With r2SCAN, we obtain for a two-dimensional crystal of PdTaNbTe6 (remark: doubtful: it includes the strain energy of another functional's geometry) a ΔEf of -0.38 eV atom⁻¹. With PBE+D3(BJ), we obtain for In4GaSb5 (space group R3m) (remark: doubtful: it includes the strain energy of another functional's geometry) a ΔEf of -0.04 eV atom⁻¹. Calculations on MnAg (space group R-3m) with r2SCAN (remark: not the ground state; doubtful: it includes the strain energy of another functional's geometry) yield a ΔEf of 0.16 eV atom⁻¹. With WC, we obtain for PbCd2S3 (space group Cmmm) a ΔEf of -0.34 eV atom⁻¹.